Within DFT-PBEsol, rhombohedral Ge₄STe₃ in #160 is found to have a lowest q = 0 optical phonon frequency ν_opt (minus sign if imaginary) of 47.18 1/cm.

cubic Sn₃As₄ in #215 was studied in MACE-MPA-0+D3(BJ) (machine-learned potential), where its lowest q = 0 optical phonon frequency ν_opt (minus sign if imaginary) equals 49.78 1/cm.

Within SevenNet-l3i5 (machine-learned potential), rhombohedral CdSc₂SnO₆ in #146 is found to have a lowest q = 0 optical phonon frequency ν_opt (minus sign if imaginary) of 95.84 1/cm.

monoclinic MgHgZn₂S₃Se in #8 was studied in DFT-PBEsol, where its lowest q = 0 optical phonon frequency ν_opt (minus sign if imaginary) equals 32.94 1/cm.

orthorhombic FeMnPtAu₅ in #25 was studied in DFT-r2SCAN, where its lowest q = 0 optical phonon frequency ν_opt (minus sign if imaginary) equals 33.83 1/cm.

Within HSE06+D3(BJ), orthorhombic C₄H₆I₂N₂Zn in #63 (pressure: 8 GPa) is found to have a lowest q = 0 optical phonon frequency ν_opt (minus sign if imaginary) of -339.3 1/cm.

Within PET-OMat-S (machine-learned potential), tetragonal YPt₂Ge₂ in #129 (remark: doubtful: it relaxed to a cell whose proportions differ from the given one's by over 8%) is found to have a lowest q = 0 optical phonon frequency ν_opt (minus sign if imaginary) of 46.30 1/cm.

Within DFT-PBEsol, hexagonal Co₅Al in #189 is found to have a lowest q = 0 optical phonon frequency ν_opt (minus sign if imaginary) of 147.3 1/cm.

orthorhombic MgZnLa₂Ge₂ in #71 was studied in DFT-PBEsol, where its lowest q = 0 optical phonon frequency ν_opt (minus sign if imaginary) equals 68.44 1/cm.

Within SevenNet-l3i5 (machine-learned potential), hexagonal BaTiAs₂ in #194 is found to have a lowest q = 0 optical phonon frequency ν_opt (minus sign if imaginary) of 51.97 1/cm.

Within MACE-MPA-0 (machine-learned potential), trigonal Si₃GeSn₂ in #156 is found to have a lowest q = 0 optical phonon frequency ν_opt (minus sign if imaginary) of 32.54 1/cm.

In4Al3Sb4As3 in Imm2 was studied in PET-OMat-S (machine-learned potential), where its lowest q = 0 optical phonon frequency ν_opt (minus sign if imaginary) equals 31.25 1/cm.